| compound | case | method | remark | O 1s binding energy (referenced to the vacuum level of the adsorbate-free surface, calibrated to one measured line) [eV] | O 1s binding energy shift relative to the substrate peak [eV] |
|---|---|---|---|---|---|
| hydroxylated (001) surface of monoclinic HfO2 with 7.6 bridging OH groups per nm² | surface O atom (bonded to 2 Hf, and to Hf of the adsorbate; 0.5 Å below the adsorbate-free surface's top heavy atom; one of 3 alike) beside the adsorbed product of the step O-H* + O-HfCl3* → (O)2HfCl2* + HCl (earlier: HfCl4 binds at O-H and loses Cl as HCl), θ = 0.95 nm⁻² | HSE06 ΔSCF on r²SCAN+rVV10 geometries | its lab check passed, but had no case like this; the product may have lower forms | 535.58 | 0.27 |